First-principles data

compound & symmetry & case & theory & remark & result \\
\hline
tetragonal Pd$_3$CoFe$_2$ & P4/mmm & (110) facet, thickness t = 3.7 Å & PBEsol+DMFT & - & largest persistent d-electron local moment in the paramagnet 2.953 Bohr magnetons; largest equal-time local magnetic moment of any d shell 3.033 Bohr magnetons \\
Fe4RuCoAl6 & Cmmm & - & PBEsol+DMFT & - & largest persistent d-electron local moment in the paramagnet 1.274 Bohr magnetons; largest equal-time local magnetic moment of any d shell 2.014 Bohr magnetons; quasi-particle mass in units of the bare band mass 2.316 \\
Fe5Co & P-3m1 & Zn substituting for Fe (site 2 of 5), 10% Zn & PBEsol+DMFT & - & largest persistent d-electron local moment in the paramagnet 1.658 Bohr magnetons; largest equal-time local magnetic moment of any d shell 2.354 Bohr magnetons \\
tetragonal MnSr$_2$O$_3$F & P4/nmm & point defect $\mathrm{K_{Sr}}$ (next to 5 F and 4 O), doped with 12.5% potassium & PBEsol+DMFT & not the ground state & largest persistent d-electron local moment in the paramagnet 3.849 Bohr magnetons; largest equal-time local magnetic moment of any d shell 3.936 Bohr magnetons \\
rhombohedral In$_4$SnMnS$_8$ & R3m & neutral point defect $\mathrm{V_{S}}$ (next to 4 In), periodic cell with 28 atoms & PBEsol+DMFT & not the ground state & largest persistent d-electron local moment in the paramagnet 1.574 Bohr magnetons; largest equal-time local magnetic moment of any d shell 2.267 Bohr magnetons \\
trigonal ZnMo$_2$ & P$\bar{3}$m1 & - & PBEsol+DMFT & - & largest persistent d-electron local moment in the paramagnet 0.068 Bohr magnetons; largest equal-time local magnetic moment of any d shell 1.744 Bohr magnetons; quasi-particle mass in units of the bare band mass 1.101 \\
SnV2S6 & C2/m & - & PBEsol+DMFT & - & largest persistent d-electron local moment in the paramagnet 0.595 Bohr magnetons; largest equal-time local magnetic moment of any d shell 1.845 Bohr magnetons; quasi-particle mass in units of the bare band mass 1.512 \\
tetragonal Pd$_8$Co & I4/mmm & neutral point defect $\mathrm{V_{Pd}}$ (next to 1 Co and 11 Pd), periodic cell with 27 atoms & PBEsol+DMFT & - & largest persistent d-electron local moment in the paramagnet 1.927 Bohr magnetons; largest equal-time local magnetic moment of any d shell 2.006 Bohr magnetons \\
trigonal MnCa$_2$Br$_6$ & P$\bar{3}$1m & neutral point defect $\mathrm{Ar_{i}}$, periodic cell with 27 atoms & PBEsol+DMFT & - & largest persistent d-electron local moment in the paramagnet 4.865 Bohr magnetons; largest equal-time local magnetic moment of any d shell 4.878 Bohr magnetons \\
Ti4Ni2O & Fd-3m & S substituting for O, 1 in 4 & PBEsol+DMFT & - & largest persistent d-electron local moment in the paramagnet 0.368 Bohr magnetons; largest equal-time local magnetic moment of any d shell 1.659 Bohr magnetons \\
orthorhombic Ir$_3$Cr & Pmmn & (100) facet, thickness t = 8.5 Å & PBEsol+DMFT & doubtful: the result may owe much to the strain of another method's geometry & largest persistent d-electron local moment in the paramagnet 2.380 Bohr magnetons; largest equal-time local magnetic moment of any d shell 3.059 Bohr magnetons \\
orthorhombic NiSrAs$_2$ & Cmcm & (100) facet, thickness t = 8.7 Å & PBEsol+DMFT & - & largest persistent d-electron local moment in the paramagnet 0.072 Bohr magnetons; largest equal-time local magnetic moment of any d shell 0.991 Bohr magnetons; quasi-particle mass in units of the bare band mass 1.153 \\
FeNi3P2 & C2/c & neutral P-on-Ni antisite (12-fold site), 24-atom cell & PBEsol+DMFT & - & largest persistent d-electron local moment in the paramagnet 0.210 Bohr magnetons; largest equal-time local magnetic moment of any d shell 1.687 Bohr magnetons \\
Nb2Co3Cu & Ama2 & - & PBEsol+DMFT & - & largest persistent d-electron local moment in the paramagnet 0.442 Bohr magnetons; largest equal-time local magnetic moment of any d shell 1.775 Bohr magnetons; quasi-particle mass in units of the bare band mass 1.508 \\
γ′-tetracobalt nitride & - & point defect $\mathrm{Mg_{Co}}$ (12-fold site), doped with 12.5% magnesium & PBEsol+DMFT & - & largest persistent d-electron local moment in the paramagnet 1.667 Bohr magnetons; largest equal-time local magnetic moment of any d shell 1.891 Bohr magnetons \\
stannite-type SnCdCu$_2$Te$_4$ & - & point defect $\mathrm{Mo_{Cd}}$, 1-in-4 replacement & PBEsol+DMFT & - & largest persistent d-electron local moment in the paramagnet 1.278 Bohr magnetons; largest equal-time local magnetic moment of any d shell 2.095 Bohr magnetons \\
D019 MoCo3 & P63/mmc & In substituting for Mo, 1 in 6 & PBEsol+DMFT & - & largest persistent d-electron local moment in the paramagnet 0.283 Bohr magnetons; largest equal-time local magnetic moment of any d shell 1.779 Bohr magnetons \\
HfRh4NiZn2 & P4/mmm & Ga substituting for Zn (14-fold site), 1 in 8 & PBEsol+DMFT & - & largest persistent d-electron local moment in the paramagnet 0.648 Bohr magnetons; largest equal-time local magnetic moment of any d shell 1.163 Bohr magnetons \\
tetragonal CoBa$_2$Si$_2$O$_7$ & - & point defect $\mathrm{Sr_{Ba}}$, doped with 25% strontium & PBEsol+DMFT & - & largest persistent d-electron local moment in the paramagnet 2.882 Bohr magnetons; largest equal-time local magnetic moment of any d shell 2.903 Bohr magnetons \\
cubic RuBa$_2$NaO$_6$ & Fm$\bar{3}$m & (110) facet, thickness t = 8.7 Å & PBEsol+DMFT & - & largest persistent d-electron local moment in the paramagnet 1.655 Bohr magnetons; largest equal-time local magnetic moment of any d shell 2.172 Bohr magnetons \\
Heusler AlCo$_2$Ti & - & point defect $\mathrm{Cd_{Al}}$, 1-in-8 replacement & PBEsol+DMFT & - & largest persistent d-electron local moment in the paramagnet 0.346 Bohr magnetons; largest equal-time local magnetic moment of any d shell 1.591 Bohr magnetons \\
tetragonal Ni$_3$Ca$_2$P$_4$ & P$\bar{4}$m2 & - & PBEsol+DMFT & - & largest persistent d-electron local moment in the paramagnet 0.070 Bohr magnetons; largest equal-time local magnetic moment of any d shell 0.984 Bohr magnetons \\
monoclinic Ti$_4$CN$_3$ & P2/c & (010) facet, thickness t = 12.0 Å & PBEsol+DMFT & - & largest persistent d-electron local moment in the paramagnet 0.133 Bohr magnetons; largest equal-time local magnetic moment of any d shell 1.476 Bohr magnetons; quasi-particle mass in units of the bare band mass 1.161 \\
tetragonal Mo$_5$WNb$_4$ & P4/mmm & neutral point defect $\mathrm{V_{Mo}}$ (site 1 of 3), periodic cell with 40 atoms & PBEsol+DMFT & - & largest persistent d-electron local moment in the paramagnet 0.101 Bohr magnetons; largest equal-time local magnetic moment of any d shell 1.751 Bohr magnetons \\